Computed values

clean Si(100)-p(2×2) surface with asymmetric dimers, surface Si atom (bonded to 3 Si, and to Cl of the adsorbate; 0.4 Å below the adsorbate-free surface's top heavy atom; one of 2 alike) beside intact adsorbed TaCl5, adsorbed at an areal density of 0.85/nm² by HSE06 ΔSCF on r²SCAN+rVV10 geometries (remark: its lab check passed, but had no case like this; partly dissociated, with a bond stretched by over 18%; at best metastable, as a reacted form is lower) => silicon 2p3/2 ionisation energy referred to the adsorbate-free surface's vacuum level after calibration against a single measured line 105.16 eV, Si 2p3/2 chemical shift referenced to the substrate's own Si 2p3/2 line 0.87 eV
amorphous SiO2 with 4.1 OH per nm², Si atom (in C2H7NSi; bonded to H and N, and to 2 O of the surface) of the adsorbed product of the step O-H* + O-SiH(NMe2)2* → (O)2SiH(NMe2)* + HNMe2 (earlier: SiH(NMe2)3 binds at O-H and loses NMe2 as HNMe2), coverage 0.69 per nm² by HSE06 ΔSCF on r²SCAN+rVV10 geometries (remark: its lab check passed, but had no case like this; one small patch, and a learned potential made the glass; the surface is metastable, as it has a lower form; the product may have lower forms) => silicon 2p3/2 ionisation energy referred to the adsorbate-free surface's vacuum level after calibration against a single measured line 107.85 eV, Si 2p3/2 chemical shift referenced to the substrate's own Si 2p3/2 line -1.06 eV